Simulation summary

MACE-MPA-0 (machine-learned potential) gives TiTaCoAl$_{3}$ (Amm2, #38) a G$_{VRH}$ of 64.06 GPa and a polycrystalline Young's modulus (Hill) of 167.9 GPa.

DFT (PBEsol) gives a sheet of 3R-MoS2 (R3m) (4 layers) (remark: doubtful) a CBM depth below vacuum of 4.27 eV. In experiments on MoS2 (P63/mmc), the electron affinity is 4 eV.

rev-vdW-DF2 gives a (0001) slab of silicon nitride (about 7 Å thick, with Sb for the outermost N) a VBM depth below vacuum of 5.38 eV.

MACE-MPA-0 (machine-learned potential) gives wurtz-stannite Cu$_{2}$MnSiS$_{4}$ a mean atomic volume of 18.8 Å³ per atom.

DFT (PBE) predicts that the (10$\bar{1}$0) surface of RhCo (R$\bar{3}$m, #166) (6.1 Å film) has a mean nearest-neighbour distance of 2.505 Å, a vertical distance between the film's topmost and bottommost nuclei of 5.202 Å and a minimum interatomic distance of 2.419 Å.

r2SCAN meta-GGA gives a neutral native sulfur interstitial (S$_{i}$) in Mo$_{2}$S$_{3}$Te (P3m1, #156) (24-atom cell, from the pure elements) (remark: doubtful: it includes the strain energy of another functional's geometry) an E$_{f}$ of 1.76 eV.

SevenNet-l3i5 (machine-learned potential) gives a neutral oxygen interstitial (O$_{i}$) in CdBe$_{4}$S$_{3}$Se$_{2}$ (R3m, #160) (40-atom cell, from the pure elements) an E$_{f}$ of -0.44 eV.

rev-vdW-DF2 predicts that the (010) surface of HfTiN (Cmmm, #65) (7.5 Å film) has an electron work function of 3.68 eV.

DFT (PBEsol) predicts that a neutral missing zirconium atom (v$_{Zr}$) in zinc zirconate (R3c, #161) (40-atom cell, from the pure elements) has an E$_{f}$ of 15.79 eV.

DFT (PBE) gives a neutral missing indium atom (v$_{In}$) in In$_{2}$GaAlO$_{6}$ (P$\bar{6}$m2, #187) (30-atom cell, from the pure elements) an E$_{f}$ of 8.34 eV.

DFT (PBEsol) predicts that Ga$_{4}$AlP$_{5}$ (R3m, #160) has a lattice parameter a of 3.850 Å, a cell length c of 47.13 Å, a crystal density of 3.795 g/cm3, a mean nearest-neighbour distance of 2.355 Å and a minimum interatomic distance of 2.353 Å.

r2SCAN meta-GGA gives the (100) surface of ferroelectric orthorhombic hafnia (10.4 Å film) (remark: doubtful: a label or description may not fit the structure that was computed) a VBM depth below vacuum of 7.50 eV.

DFT-LDA predicts that a 2D slab of antimony phosphide (Aem2, #39) (3 layers) has a calculated band-gap energy of 0.00 eV.

vdW-DF predicts that a lead-on-manganese substitution (Pb$_{Mn}$) in MnBi$_{2}$Te$_{4}$ (R$\bar{3}$m, #166) (1 in 4) (remark: doubtful: it includes the strain energy of another functional's geometry) has an energy of substitution of -0.53 eV.

r2SCAN meta-GGA gives the (010) surface of Pt2Mo-type VNi2 (Immm) (3.6 Å film) (remark: doubtful: it includes the strain energy of another functional's geometry) a surface energy of 2.94 J/m2.

DFT (PBE) gives the (010) surface of titania-II (11.0 Å film) a calculated minimum direct band gap of 2.717 eV. When bulk TiO2 (anatase, I41/amd) is measured, the smallest direct gap is 3.5 eV.

PET-OMat-S (machine-learned potential) predicts that the (010) surface of BaSeS (Cc, #9) (7.4 Å film) has a surface energy of 0.51 J/m2.

rev-vdW-DF2 gives WMoSeTe$_{3}$ (Imm2, #44) a formation energy of -0.25 eV per atom.

MACE-MPA-0 (machine-learned potential) predicts that RuCoSi2 (P21) has a B$_{0}$ of 218 GPa.

DFT (PBE) gives the (110) surface of manganosite (manganese monoxide) (9.4 Å film) (remark: not the ground state) an electron work function of 3.44 eV.

DFT (PBEsol) gives CaSc$_{2}$Te$_{2}$Se$_{2}$ (P2/m, #10) a formation energy of -1.55 eV per atom.

DFT (PBE) predicts that a nickel-on-titanium substitution (Ni$_{Ti}$) (site 1 of 2) in BST50 (R3m, #160) (1 in 8) (remark: doubtful: it includes the strain energy of another functional's geometry) has an energy of substitution of 8.61 eV.

DFT (PBEsol) predicts that AgPtAu (C2/c, #15) has a mean atomic volume of 16.1 Å³ per atom.

r2SCAN meta-GGA gives Ni$_{6}$In$_{2}$BiSb (P2, #3) a density of states N(E) averaged over approximately E$_{F}$ ± 0.4 eV of 0.547 states/eV per atom.

r2SCAN meta-GGA gives the (100) surface of Fe$_{4}$Co (C2/m, #12) (6.9 Å film) (remark: doubtful) a density of states N(E) averaged over approximately E$_{F}$ ± 0.2 eV of 1.868 states/eV per atom.

PET-OMat-S+D3(BJ) (machine-learned potential) gives the (010) surface of TaNbSb$_{2}$ (Imm2, #44) (5.6 Å film) a surface energy of 2.04 J/m2.

DFT (PBEsol) gives Ag4Pb2SiGeS8 (C2) a Ge–neighbour distance averaged over the 4 closest atoms of 2.266 Å and a Si–neighbour distance averaged over the 4 closest atoms of 2.153 Å.

WC predicts that the (001) surface of TaW$_{2}$ (Fmmm, #69) (20.3 Å film) has a density of states N(E) averaged over approximately E$_{F}$ ± 0.2 eV of 0.533 states/eV per atom.

MS2 predicts that Cs$_{2}$Pd$_{2}$PtSe$_{4}$ (Fmmm, #69) has a calculated band-gap energy of 1.32 eV.

MACE-MPA-0+D3(BJ) (machine-learned potential) predicts that a sheet of Bi2Sb2STe5 (Pm) (1 layer) has a formation energy of -0.13 eV per atom.

DFT (PBE) predicts that a neutral missing phosphorus atom (v$_{P}$) (site 5 of 6) in In$_{3}$Ga$_{2}$AlP$_{6}$ (P3m1, #156) (36-atom cell, from the pure elements) (remark: doubtful: it includes the strain energy of another functional's geometry) has an E$_{f}$ of 1.95 eV.

DFT (PBEsol) gives rubidium cadmium bromide (Pm$\bar{3}$m, #221) a calculated band-gap energy of 0.67 eV.